Simulation summary

ilmenite-type magnesium metasilicate by r²SCAN -> rms displacement at 298 K (Mg, c) 0.066 Å, rms displacement at 298 K (Mg, perpendicular to c) 0.063 Å, rms displacement at 298 K (Si, c) 0.054 Å, rms displacement at 298 K (Si, perpendicular to c) 0.050 Å, rms displacement at 298 K (O, c) 0.062 Å, rms displacement at 298 K (O, perpendicular to c) 0.059 Å
bartelkeite (PbFeGe3O7(OH)2·H2O) by r2SCAN+U -> rms displacement at 298 K (Pb, a) 0.107 Å, rms displacement at 298 K (Pb, b) 0.100 Å, rms displacement at 298 K (Pb, c) 0.097 Å, rms displacement at 298 K (Fe, a) 0.079 Å, rms displacement at 298 K (Fe, b) 0.085 Å, rms displacement at 298 K (Fe, c) 0.079 Å
SrCa2V2O8 in R-3 by r²SCAN -> rms displacement at 298 K (O, c) 0.097 Å, rms displacement at 298 K (O, perpendicular to c) 0.118 Å
Na6Pb3P4S16 in R3m by r²SCAN -> rms displacement at 298 K (S, c) 0.137 Å, rms displacement at 298 K (S, perpendicular to c) 0.135 Å
RbHgF5 in C2/m by r²SCAN -> rms displacement at 298 K (F, a) 0.191 Å, rms displacement at 298 K (F, b) 0.204 Å, rms displacement at 298 K (F, c) 0.187 Å
CeH2CP2O6 in C2/m by r2SCAN+U -> rms displacement at 298 K (Ce, a) 0.082 Å, rms displacement at 298 K (Ce, b) 0.075 Å, rms displacement at 298 K (Ce, c) 0.077 Å, rms displacement at 298 K (H, a) 0.184 Å, rms displacement at 298 K (H, b) 0.152 Å, rms displacement at 298 K (H, c) 0.166 Å
KV5S8 in Cm by r²SCAN -> rms displacement at 298 K (S, a) 0.081 Å, rms displacement at 298 K (S, b) 0.078 Å, rms displacement at 298 K (S, c) 0.084 Å
BeCdSi2As4 in I-4 by r²SCAN -> rms displacement at 298 K (As, c) 0.084 Å, rms displacement at 298 K (As, perpendicular to c) 0.084 Å
Na2ZnCl4 in Pnma by r²SCAN -> rms displacement at 298 K (Cl, a) 0.170 Å, rms displacement at 298 K (Cl, b) 0.169 Å, rms displacement at 298 K (Cl, c) 0.150 Å
K2NaRuF6 in P2_1/c by r²SCAN -> rms displacement at 298 K (K, a) 0.161 Å, rms displacement at 298 K (K, b) 0.162 Å, rms displacement at 298 K (K, c) 0.148 Å, rms displacement at 298 K (Na, a) 0.105 Å, rms displacement at 298 K (Na, b) 0.104 Å, rms displacement at 298 K (Na, c) 0.106 Å
LiMgAlH6 in P321 by r²SCAN -> rms displacement at 298 K (Li, c) 0.133 Å, rms displacement at 298 K (Li, perpendicular to c) 0.126 Å, rms displacement at 298 K (Mg, c) 0.099 Å, rms displacement at 298 K (Mg, perpendicular to c) 0.100 Å, rms displacement at 298 K (Al, c) 0.095 Å, rms displacement at 298 K (Al, perpendicular to c) 0.087 Å
Mg6ZnMnO8 in P4/mmm by r2SCAN+U -> rms displacement at 298 K (Mg, c) 0.066 Å, rms displacement at 298 K (Mg, perpendicular to c) 0.067 Å, rms displacement at 298 K (Zn, c) 0.062 Å, rms displacement at 298 K (Zn, perpendicular to c) 0.069 Å, rms displacement at 298 K (Mn, c) 0.065 Å, rms displacement at 298 K (Mn, perpendicular to c) 0.061 Å
YCuS2 in P2/m by r²SCAN -> rms displacement at 298 K (S, a) 0.083 Å, rms displacement at 298 K (S, b) 0.085 Å, rms displacement at 298 K (S, c) 0.088 Å
Sr2Bi2O5 in Pnma by r²SCAN -> rms displacement at 298 K (Sr, a) 0.104 Å, rms displacement at 298 K (Sr, b) 0.084 Å, rms displacement at 298 K (Sr, c) 0.087 Å, rms displacement at 298 K (Bi, a) 0.096 Å, rms displacement at 298 K (Bi, b) 0.092 Å, rms displacement at 298 K (Bi, c) 0.090 Å
NdAg2Ge2 in I4/mmm by r²SCAN -> rms displacement at 298 K (Nd, c) 0.094 Å, rms displacement at 298 K (Nd, perpendicular to c) 0.084 Å, rms displacement at 298 K (Ag, c) 0.111 Å, rms displacement at 298 K (Ag, perpendicular to c) 0.100 Å, rms displacement at 298 K (Ge, c) 0.082 Å, rms displacement at 298 K (Ge, perpendicular to c) 0.096 Å
potassium tetrafluoromanganate(III) in P2_1/c by r2SCAN+U -> rms displacement at 298 K (F, a) 0.128 Å, rms displacement at 298 K (F, b) 0.138 Å, rms displacement at 298 K (F, c) 0.134 Å
CN in Pnnm by r²SCAN -> rms displacement at 298 K (C, a) 0.046 Å, rms displacement at 298 K (C, b) 0.048 Å, rms displacement at 298 K (C, c) 0.042 Å, rms displacement at 298 K (N, a) 0.045 Å, rms displacement at 298 K (N, b) 0.056 Å, rms displacement at 298 K (N, c) 0.041 Å
Ba2ZnSi2O7 in C2/c by r²SCAN -> rms displacement at 298 K (Ba, a) 0.089 Å, rms displacement at 298 K (Ba, b) 0.085 Å, rms displacement at 298 K (Ba, c) 0.087 Å, rms displacement at 298 K (Zn, a) 0.082 Å, rms displacement at 298 K (Zn, b) 0.093 Å, rms displacement at 298 K (Zn, c) 0.077 Å
orthorhombic LuFeO3 in Pnma by r2SCAN+U -> rms displacement at 298 K (O, a) 0.072 Å, rms displacement at 298 K (O, b) 0.080 Å, rms displacement at 298 K (O, c) 0.075 Å
stillwellite-type barium borophosphate by r²SCAN -> rms displacement at 298 K (Ba, c) 0.081 Å, rms displacement at 298 K (Ba, perpendicular to c) 0.087 Å, rms displacement at 298 K (B, c) 0.070 Å, rms displacement at 298 K (B, perpendicular to c) 0.081 Å, rms displacement at 298 K (P, c) 0.068 Å, rms displacement at 298 K (P, perpendicular to c) 0.077 Å
BaSnO2 in P2_1/c by r²SCAN -> rms displacement at 298 K (O, a) 0.133 Å, rms displacement at 298 K (O, b) 0.133 Å, rms displacement at 298 K (O, c) 0.119 Å
Cu2MnGaSe4 in I-42m by r²SCAN -> rms displacement at 298 K (Cu, c) 0.128 Å, rms displacement at 298 K (Cu, perpendicular to c) 0.127 Å, rms displacement at 298 K (Mn, c) 0.123 Å, rms displacement at 298 K (Mn, perpendicular to c) 0.114 Å, rms displacement at 298 K (Ga, c) 0.108 Å, rms displacement at 298 K (Ga, perpendicular to c) 0.110 Å
lithium indium molybdate in C2/c by r²SCAN -> rms displacement at 298 K (Mo, a) 0.066 Å, rms displacement at 298 K (Mo, b) 0.066 Å, rms displacement at 298 K (Mo, c) 0.066 Å, rms displacement at 298 K (O, a) 0.085 Å, rms displacement at 298 K (O, b) 0.087 Å, rms displacement at 298 K (O, c) 0.087 Å
Ba2GeAs2 in P2_1/c by r2SCAN+rVV10 -> rms displacement at 298 K (Ba, a) 0.110 Å, rms displacement at 298 K (Ba, b) 0.105 Å, rms displacement at 298 K (Ba, c) 0.105 Å, rms displacement at 298 K (Ge, a) 0.101 Å, rms displacement at 298 K (Ge, b) 0.110 Å, rms displacement at 298 K (Ge, c) 0.097 Å
double perovskite NaNd2IrO6 by r²SCAN -> rms displacement at 298 K (Ir, a) 0.061 Å, rms displacement at 298 K (Ir, b) 0.059 Å, rms displacement at 298 K (Ir, c) 0.060 Å, rms displacement at 298 K (O, a) 0.090 Å, rms displacement at 298 K (O, b) 0.083 Å, rms displacement at 298 K (O, c) 0.090 Å
lanthanum beryllate in C2/c by r²SCAN -> rms displacement at 298 K (La, a) 0.080 Å, rms displacement at 298 K (La, b) 0.073 Å, rms displacement at 298 K (La, c) 0.071 Å, rms displacement at 298 K (Be, a) 0.075 Å, rms displacement at 298 K (Be, b) 0.072 Å, rms displacement at 298 K (Be, c) 0.075 Å
CsMnGa2(PO4)3·2H2O in C2/c by r2SCAN+U -> rms displacement at 298 K (Ga, a) 0.076 Å, rms displacement at 298 K (Ga, b) 0.070 Å, rms displacement at 298 K (Ga, c) 0.071 Å, rms displacement at 298 K (H, a) 0.189 Å, rms displacement at 298 K (H, b) 0.177 Å, rms displacement at 298 K (H, c) 0.184 Å
NaCoF3 in Cmcm by r2SCAN+U -> rms displacement at 298 K (Na, a) 0.106 Å, rms displacement at 298 K (Na, b) 0.113 Å, rms displacement at 298 K (Na, c) 0.153 Å, rms displacement at 298 K (Co, a) 0.078 Å, rms displacement at 298 K (Co, b) 0.094 Å, rms displacement at 298 K (Co, c) 0.085 Å
Ba4InIrO8 in Cmmm by r²SCAN -> rms displacement at 298 K (Ir, a) 0.055 Å, rms displacement at 298 K (Ir, b) 0.065 Å, rms displacement at 298 K (Ir, c) 0.055 Å, rms displacement at 298 K (O, a) 0.102 Å, rms displacement at 298 K (O, b) 0.097 Å, rms displacement at 298 K (O, c) 0.104 Å
Cu2(AsO4)Cl in P2_1/m by r²SCAN -> rms displacement at 298 K (O, a) 0.112 Å, rms displacement at 298 K (O, b) 0.116 Å, rms displacement at 298 K (O, c) 0.095 Å, rms displacement at 298 K (Cl, a) 0.093 Å, rms displacement at 298 K (Cl, b) 0.120 Å, rms displacement at 298 K (Cl, c) 0.106 Å
Ca3Ga2Sn2SiO12 in I41/acd by r²SCAN -> rms displacement at 298 K (Ca, c) 0.075 Å, rms displacement at 298 K (Ca, perpendicular to c) 0.078 Å, rms displacement at 298 K (Ga, c) 0.066 Å, rms displacement at 298 K (Ga, perpendicular to c) 0.062 Å, rms displacement at 298 K (Sn, c) 0.057 Å, rms displacement at 298 K (Sn, perpendicular to c) 0.058 Å
LiSr2Be(B2O5)(BO3) in P21/c by r²SCAN -> rms displacement at 298 K (Be, a) 0.089 Å, rms displacement at 298 K (Be, b) 0.085 Å, rms displacement at 298 K (Be, c) 0.090 Å, rms displacement at 298 K (B, a) 0.086 Å, rms displacement at 298 K (B, b) 0.084 Å, rms displacement at 298 K (B, c) 0.083 Å